Calculated properties

Calculations on CaMg3O2S2 (C2) with r²SCAN-L yield a direction-averaged hole mass mh (harmonic mean) of 2.869 m_e.
With PBEsol, we obtain for Rh3Au (Pm-3m) a calculated energy gap of 0.00 eV.